Q: What does DFT-PBEsol give for a free-standing 2.94 nm thick (100) film of Ni (space group Fm-3m) (17 atomic layers, 300 K, current along [011], by projection on atomic spheres)?
A: The relative surface-state contribution to the ballistic conductance (states with over 75% weight within 5 Å of the surface) is 1 %.

Task: estimate the DFT-r2SCAN result for a free-standing 3.07 nm thick (111) film of Al3Sc (space group Pm-3m) (13 atomic layers, with 3.5 O atoms/nm² adsorbed in an ordered layer on the top face, 300 K, current along [10-1], by projection on atomic spheres).
Answer: relative surface-state contribution to the ballistic conductance (states with over 75% weight within 5 Å of the surface) 5 %